First-principles data

With HSE06+D3, we obtain for AgAuB2O4 (C2) a calculated E<sub>gap</sub> of 3.64 eV.
With HSE, we obtain for rhombohedral Sc4HgAs4Se (R3m, No. 160) a calculated E<sub>gap</sub> of 2.14 eV.